Calculated properties

TiAl (P-3m1), (10-10) surface, 10.2 Å film
functional: DFT-PBEsol
E_vac − E_F: 4.09 eV

TiNbSi4 (F222), (110) surface, 6.2 Å film
functional: DFT-PBEsol
E_vac − E_F: 4.23 eV

C2SiW (Pmn21), (010) surface, 19.9 Å film
functional: DFT-r2SCAN
E_vac − E_F: 4.73 eV

AsIMo (R3m), nanosheet, 3 layers
functional: PBE+D3(BJ)
remark: doubtful
E_vac − E_F: 5.31 eV